r2SCAN on HSE06 geometries predicts that a Pd-on-Zr substitution (Pd_Zr) in m-ZrO2 (charge -3, spin 1/2, about C1 symmetry, nucleus: O with 3 Zr at 2.06 to 2.20 Å and 1 Pd at 2.12 Å, 2.12 Å from the atom with the most spin) (remark: in a test radical the isotropic part was over 25% off the all-electron value) has an isotropic hyperfine interaction with the oxygen-17 nucleus of -36.2 MHz and a ¹⁷O dipolar hyperfine coupling T (A∥ = a_iso + 2T) of -6.38 MHz. DD-PBE0 on HSE06 geometries gives substitutional Tc on the Hf site in monoclinic hafnium oxide (charge 0, spin 3/2, about C1 symmetry, nucleus: O with 1 Tc at 1.93 Å and 2 Hf at 2.06 to 2.16 Å, 1.93 Å from the atom with the most spin) an isotropic hyperfine interaction with the oxygen-17 nucleus of -1.31 MHz, a ¹⁷O dipolar hyperfine coupling T (A∥ = a_iso + 2T) of 3.65 MHz, a nuclear quadrupole coupling constant of ¹⁷O of -3.33 MHz and a N↑ − N↓ in the atom's Voronoi cell of 0.118 electrons. DD-PBE0 on HSE06 geometries predicts that the complex formed by a Ga-on-Al substitution and an Al vacancy (Ga_Al–V_Al) in theta-Al2O3 (charge -2, spin 1/2, on the Al site with 4 O at a mean 1.77 Å and the Al site with 4 O at a mean 1.77 Å, about C1 symmetry, nucleus: O with 4 Al at 1.80 to 2.07 Å, 2.62 Å from the atom with the most spin) has an isotropic hyperfine interaction with the oxygen-17 nucleus of -7.20 MHz, a ¹⁷O dipolar hyperfine coupling T (A∥ = a_iso + 2T) of -5.16 MHz, a nuclear quadrupole coupling constant of ¹⁷O of -0.96 MHz and a N↑ − N↓ in the atom's Voronoi cell of 0.026 electrons. r2SCAN on HSE06 geometries predicts that F on O's site next to W on Hf's site in HfZrO4 (Pc) (polar orthorhombic phase, Hf and Zr in alternate (001) planes, charge +1, spin 1, on the O site with 2 Hf and 1 Zr at a mean 2.11 Å, about C1 symmetry, nucleus: O with 1 W at 2.06 Å, 1 Hf at 2.15 Å and 2 Zr at 2.18 to 2.29 Å, 2.06 Å from the atom with the most spin) (remark: in a test radical the isotropic part was over 25% off the all-electron value) has an isotropic hyperfine interaction with the oxygen-17 nucleus of -2.68 MHz and a ¹⁷O dipolar hyperfine coupling T (A∥ = a_iso + 2T) of -2.51 MHz.